Crystal & Space group & Case & Functional & Remark & Result \\
\hline
SrSeV2O8 & C2/m & - & DFT-r2SCAN & doubtful: two programs disagree under PBEsol & imaginary part of the refractive index at 589 nm 0.000; imaginary part of the refractive index at 193 nm 1.275 \\
TiZn6 (0001) surface & R-3m & 20.7 Å thick layer & DFT-HSE06 & - & computed energy band gap 0.00 eV \\
MgY2Ag (110) surface & P4/mmm & 7.8 Å thick layer & HISS & doubtful: it includes the strain energy of another functional's geometry & γ_surf 1.08 J m-2 \\
M'-YTaO4 & P2/c & Sn_{Ta} center, 1 out of 4 & DFT-HSE06 & doubtful: it includes the strain energy of another functional's geometry & substitution energy 7.75 eV \\
Ti3Ir2Si3 & Cmcm & Cu_{Ir} center, 1 out of 12 & DFT-HSE06 & doubtful: it includes the strain energy of another functional's geometry & substitution energy 1.64 eV \\
Zr2MnCu (110) surface & P4/mmm & 6.8 Å thick layer & PET-OMat-S (machine-learned potential) & - & γ_surf 1.70 J m-2 \\
MgSc4AgZn2 (11-20) surface & R-3m & 4.8 Å thick layer & DFT (LDA) & - & density of states within about 0.2 eV of the Fermi energy 1.403 states/eV per atom \\
Ca6As3O2 & I4/mmm & - & r2SCAN+SOC & - & density of states within about 0.4 eV of the Fermi energy 0.506 states/eV per atom \\
CoPt3Ni3 & R3m & - & DFT-PBEsol & - & formation energy from the elements 0.01 eV/atom \\
Ti2RuNi2Al5 & P4/mmm & (101) surface, 8.6 Å film & DFT-r2SCAN & - & γ_surf 2.38 J m-2 \\
ordered Ta0.5Nb0.5Pd3 & P-6m2 & - & LAK & - & density of states within about 0.4 eV of the Fermi energy 0.507 states/eV per atom; excess enthalpy over a mechanical mixture of P63/mmc NbPd3 and P63/mmc TaPd3 -1.301 meV per atom \\
BaCdAsF & P4/nmm & (100) surface, 6.6 Å film & DFT (LDA) & - & CBM depth below vacuum 3.22 eV \\
Zr4PtAg & P4/mmm & Zr_{Ag}[0] center, 24-atom host supercell, chemical potentials taken from the elemental phases & DFT-PBEsol & - & E_form 0.74 eV \\
La2Rh4AgSb3 & P-4m2 & - & DFT-HSE06 & doubtful: the average over energy may be far from the value at the Fermi level itself, and can even change the other way & density of states within about 0.4 eV of the Fermi energy 0.418 states/eV per atom \\
LaNb2Al4 (100) surface & I4/mmm & 3.5 Å thick layer & DFT-HSE06 & - & work function φ 4.38 eV \\
Sc9ZrAl2 & P4/mmm & Ga_{Al} center, 1 out of 4 & EV93 & - & density of states within about 0.4 eV of the Fermi energy 1.325 states/eV per atom \\
V4CuAgGa2 & Pm & - & rev-vdW-DF2 & doubtful: it includes the strain energy of another functional's geometry & formation energy from the elements -0.04 eV/atom \\
NaFeP & P4/nmm & (101) surface, 16.4 Å film & DFT-PBEsol & - & work function φ 4.07 eV \\
W2ReS5Se & Cm & freestanding sheet, 1-layer & SOGGA & doubtful: it includes the strain energy of another functional's geometry & formation energy from the elements -0.65 eV/atom \\
ordered AlP0.5As0.5 & I-42d & - & DFT-PBEsol & doubtful & electron effective mass 0.31 mₑ \\
LaRh3Ga2 & P6/mmm & Sr substituting for La, 1 in 6 & r2SCAN+SOC & - & density of states within about 0.4 eV of the Fermi energy 0.484 states/eV per atom \\
Ba2CuZn3Sn4 & P-4m2 & V_{Zn}[0] center (4-fold site), 30-atom host supercell, chemical potentials taken from the elemental phases & SevenNet-0 (machine-learned potential) & - & E_form 0.43 eV \\
YZnIn2 & P4/mmm & Sc_{Y} center, 1 out of 8 & SG4 & doubtful: it includes the strain energy of another functional's geometry & substitution energy 0.29 eV \\
V6Au (10-10) surface & R-3 & 6.4 Å thick layer & DFT-r2SCAN & - & work function φ 4.35 eV \\